Tl2PdSe2 (space group Pbam) was studied in r2SCAN + SOC (remark: The undoped crystal's own electrons and holes change the coefficient by 10 μV/K or more up to 10²⁰ per cm³ at 300 K, up to 10²⁰ at 600 K and up to 10²¹ at 900 K, and the second set's often at heavier doping and lower temperature too. Those values, of which some even have their sign reversed, hang on the overlap, and on giving electrons and holes the same relaxation time. r2SCAN can close a real gap. HSE06 gives these bands a gap of 0.11 eV), where its intrinsic c-axis conductivity per unit relaxation time (σ_c/τ) at room temperature equals 17 ×10¹⁸ per Ω m s, its intrinsic c-axis conductivity per unit relaxation time (σ_c/τ) at T = 600 K equals 22 ×10¹⁸ per Ω m s and its intrinsic c-axis conductivity per unit relaxation time (σ_c/τ) at T = 900 K equals 31 ×10¹⁸ per Ω m s.